Calculated properties

Calculations on Sr2Zn(OH)6 (space group P2_1/c, No. 14) with r2SCAN yield a r2SCAN high-frequency relative permittivity of 2.98.